First-principles data

At the r2SCAN meta-GGA level, TiO$_{2}$-B shows a Wulff shape elongation of 1.38, a flatness of the Wulff polyhedron of 1.126, a fraction of the Wulff shape covered by the predominant {hkl} family of 36 %, a mean surface energy of the equilibrium morphology of 0.78 J/m², a formation energy ΔE$_{f}$ for a 5 nm crystallite of -3.243 eV atom⁻¹ and a Wulff shape sphericity Ψ of 0.86. As measured, TiO2 (rutile, P42/mnm) has a mean surface energy of 2.2 J/m² (surface enthalpy).

At the r2SCAN meta-GGA level, Sn$_{3}$Tl$_{2}$Au (space group Cm) shows a Wulff shape elongation of 1.01, a flatness of the Wulff polyhedron of 1.289, a fraction of the Wulff shape covered by the predominant {hkl} family of 18 %, a mean surface energy of the equilibrium morphology of 0.35 J/m², a formation energy ΔE$_{f}$ for a 5 nm crystallite of 0.075 eV atom⁻¹ and a Wulff shape sphericity Ψ of 0.94.